{"compound": "Ca2ScZrO6", "space_group": "P21/c, #14", "method": "r2SCAN", "V/N [Å³ per atom]": 12.8}
{"compound": "MgSn2Se4", "space_group": "C2/m, #12", "method": "r2SCAN+rVV10", "formation energy [eV atom⁻¹]": -0.65}